DFT results

Kurrol's salt (sodium metaphosphate) in P21/c was studied in DFT-r2SCAN, where its shear modulus equals 24 GPa and its Young's modulus equals 60 GPa.
Mn3Si2Se6 in P-31c was studied in DFT-HSE06, where its computed band gap equals 2.18 eV.
ZnTiF6 in Fm-3m was studied in DFT-r2SCAN, where its bulk modulus equals 96 GPa.
Within DFT-r2SCAN, TmNiSn in Pnma is found to have a bulk modulus of 103 GPa.
Within DFT-HSE06, trigonal Mg2BaP2 in P-3m1 is found to have a computed least direct gap of 2.50 eV and a computed band gap with spin-orbit coupling of 1.76 eV.
In experiments on RuTh (Cmcm), the formation enthalpy is -121.8 kJ/mol (orthorhombic, 298 K). CrB-type RuTh was studied in DFT-r2SCAN, where its formation energy equals -0.54 eV per atom.
Within r²SCAN+rVV10, monoclinic Al4CdAs4S in Cm is found to have a volume of 23.0 Å³ per atom.
Within DFT-r2SCAN, the (061) surface of Co3Al2B2 in Cmmm is found to have a surface energy of 1.78 J/m².
Within DFT-r2SCAN, BaThN2 in P63/mmc is found to have a density of 8.40 g/cm³, an energy above competing phases of -89 meV/atom and a cohesive energy of 5.81 eV/atom.
tetragonal Ni2LuGe3 in I4/mmm was studied in r²SCAN+DMFT at 600 K with a fixed double counting, paramagnetic, where its paramagnet's gap by DMFT equals 0.0 eV, its mass enhancement by DMFT equals 1.20, its electronic heat capacity coefficient γ by DMFT, per formula unit equals 6.9 mJ/(mol K²), its largest instantaneous local moment along one axis by DMFT equals 0.99 μB and its paramagnet's largest lasting local moment along one axis by DMFT equals 0.10 μB.
Within r²SCAN+U, monoclinic Ba2V3O9H in P21/m is found to have a largest atomic moment of 1.52 μB, a magnetisation of 0.00 T and a lead of parallel spins over the best other order of -10.4 meV per magnetic atom.
orthorhombic CaCTeO5 in Pbca was studied in DFT-r2SCAN, where its shear modulus equals 33 GPa and its Young's modulus equals 83 GPa.
Within DFT-HSE06, InTeS in P21/c is found to have a bulk modulus in HSE06 of 32 GPa, a shear modulus in HSE06 of 16 GPa and a Young's modulus in HSE06 of 41 GPa.
Within DFT-r2SCAN, cubic GaCu7 in Fm-3m is found to have a formation energy of -0.05 eV per atom.
Within DFT-r2SCAN, hexagonal In3Zr5Mg in P63/mcm is found to have a net magnetic moment of 0.00 μB per atom.
Within r²SCAN+rVV10, the (0001) rhombohedral InScTe2 surface in R-3m is found to have an ionization potential of 3.61 eV.